Computed values

InGaCrAlO6 in R3 by DFT (PBEsol) => energy of mixing from In2CrAlO6 and Ga2CrAlO6 in the R3 structure 14.52 meV/atom, Poisson's ratio (Hill average) 0.290, longitudinal speed of sound in a polycrystal 7.588 km/s, transverse speed of sound in a polycrystal 4.127 km/s, elastic Debye temperature 636.2 K